Calculated properties

Formula	Symmetry	System	Functional	Remark	Result
4H-SiC	P63mc	S on Si's site, on the quasi-cubic site of Si, net spin 0 μB at charge +2 and 1 μB at charge +1	HSE06	the same atoms are lower as another defect; such values missed their lab check	relaxation energy in charge state +2, from the equilibrium geometry of charge state +1 1.29 eV; S_HR in charge state +2, from the geometry of charge state +1 17; effective phonon frequency ħΩ for charge state +2 in the +2/+1 configuration coordinate diagram 73 meV; effective phonon frequency ħΩ for charge state +1 in the +2/+1 configuration coordinate diagram 46 meV; emission linewidth at 0 K for hole capture by the +1 charge state 0.51 eV
zinc-blende InP	F-43m	vacancy on P's site, charge +1, no free-carrier scattering	HSE06 (partly with r2SCAN force constants) + T-matrix and Boltzmann transport	the same calculation in r2SCAN missed its lab check on dopants that give free carriers; the defect's scattering is probably a little low; a lower structure may have been missed; this charge state may not be the stable one	critical defect concentration for a 10% drop in κ_L at 300 K 4.6e+17 cm⁻³; critical defect concentration for a 50% drop in κ_L at 300 K 9.9e+18 cm⁻³
NH2 adsorbed on fluorinated rutile TiO2(110), with 5.2 terminal F and 5.2 bridging F per nm²	-	coverage 0.87 per nm², intact	r2SCAN+rVV10	not checked against measurements; depends on the slab's thickness; the surface is metastable, as it has a lower form	adsorption energy E_ads (negative = exothermic) -0.61 eV
a-Si3N4 with 4.3 NH2/nm² and 4.3 NH/nm²	-	reaction N-H* + HfCl4 → N-HfCl3* + HCl at a full inhibitor layer of methanesulfonic acid (bound by MeSO3H + NH2* → CH3SO3* + NH3; 3.4 per nm²), less one molecule per cell,, 1.16 nm² cell	HSE06-D3(BJ)//r2SCAN+rVV10	not checked against measurements; an unconfirmed saddle; its edge-sharing tetrahedra may be unusually reactive; one patch of a glass that a learned potential made; the slab has a lower form	saddle-point energy relative to the isolated reactants -0.09 eV; activation energy from the adsorbed state 1.24 eV; TS energy on the inhibited surface relative to that on the uninhibited surface, each at its best site 1.40 eV
GaN (gallium nitride)	P63mc	interstitial Li at the (0001) extrinsic stacking fault, charge +1	PBEsol on r2SCAN geometries	not checked against measurements	ΔE_seg (most stable site in or adjacent to the polar fault vs. the side where the guest is lower in energy, < 0 if bound) -0.208 eV
Si0.5Ge0.5(100)-(2×1) with one H per dimer atom, after substituting Cl for 4.9 H per nm²	-	removal of one surface atom as GeCl4(g), 1.23 nm² cell	RPBE//r2SCAN+rVV10	not checked against measurements; an upper bound; one random arrangement of the alloy	energy required for removal at the least strongly held site found, any ligands being taken from the surface 5.36 eV
zinc-blende gallium phosphide	F-43m	Ti_Ga, charge +1	r2SCAN	-	d(Ti–P) for the 4 closest P atoms 2.39 Å; Ti–P stretching force constant for the 4 nearest P neighbors 8.2 eV/Å²
Al3Hf	I4/mmm	interstitial Al, D022 structure	RPBE	the same calculation in r2SCAN missed its lab check on diffusion in compounds	E_m in the basal plane 1.04 eV; activation energy for diffusion in the basal plane (formation + migration), stoichiometric crystal at 300 °C 2.02 eV; c-axis migration barrier 1.27 eV; c-axis diffusion activation energy Q, E_f + E_m, stoichiometric composition at 300 °C 2.25 eV
SiHCl3 adsorbed on Rh(211)	-	-	rev-vdW-DF2	some starts fell apart, so it may be short-lived	change in zero-point energy upon adsorption -0.01 eV; q_Bader(ads) 0.02 e; ΔΦ (after minus before adsorption) at one adsorbate per 1.07 nm² -0.46 eV; upper end of the adsorbate's harmonic vibrational spectrum 2026 cm-1
Nd-doped m-HfO2 (P21/c), 6.25 cat% Nd, with 1.56% compensating O vacancies	-	clamped to the polar phase's (001) plane at -2% biaxial strain, in its own lowest orientation, one quasi-random Hf30Nd2O63 cell	r2SCAN+rVV10	not checked against measurements	direction-averaged clamped-strain static permittivity 17.1; static permittivity normal to the film at fixed strain, with its long axis along the film's normal and its twofold axis in the film's plane 15.0; ε_∞ (mean) 4.61; ε_min^S (static, smallest principal value) 14.7; intermediate principal value of the clamped static dielectric tensor 17.8; largest principal static dielectric constant at fixed strain 18.7
LuAl3	Pm-3m	Al–vacancy pair on the Lu sublattice	PBEsol	the same calculation in r2SCAN missed its lab check on diffusion in compounds; a lower path may exist	activation barrier for hopping 3.35 eV; sum of defect formation energy and migration barrier, stoichiometric crystal at 300 °C 6.25 eV
gas-phase dissociation SnMeEt → SnMe + C2H5	-	-	ωB97M-V//ωB97X-D3(BJ)	not checked against measurements	bond dissociation energy (BDE) at 0 K 2.15 eV
the gas-phase ligand exchange NbI5 + SiH2Cl2 → NbClI4 + SiH2ClI	-	-	PW6B95-D3(BJ)//ωB97X-D3(BJ)	not checked against measurements	activation enthalpy at 298 K relative to the separated reactants on the singlet surface 57.1 kJ mol⁻¹
amorphous form of Ga2O3	-	Ga atom (bonded to 4 O; 3.24 Å from the defect) at an O vacancy holding two H (charge 0; as two H on metals; the missing O was bonded to 3 Ga; nearest metals Ga at 1.8 Å, Ga at 1.8 Å, Ga at 2.5 Å, Ga at 3.1 Å and Ga at 3.5 Å)	LAK on r2SCAN geometries	such values missed their lab check; a learned potential made the glass	nuclear quadrupole coupling constant C_Q of ⁷¹Ga 24.6 MHz
AlN(10-10) with all Al on-top sites singly occupied by NH2 and all N on-top sites by H	-	band of the antisymmetric N-H stretch of weakly hydrogen-bonded NH2 bonded to Al (3 modes per cell) at the reacting site before the step N-H* + Hf(NEtMe)4 → N-Hf(NEtMe)3* + HNEtMe, 0.9 nm² cell	rev-vdW-DF2	-	average length of the bonds undergoing the stretching vibration 1.023 Å
(Mg, Zr)-codoped w-GaN with Mg on 16.7% and Zr on 16.7% of cation sites	-	(0001) film at +2% biaxial strain, one quasi-random Ga32Mg8Zr8N48 cell, single domain	PBEsol	not checked against measurements	e33 2.46 C/m2; e31 -0.36 C/m2; e15 -0.17 C/m2; clamped-film piezoelectric coefficient e31,f -1.66 C/m2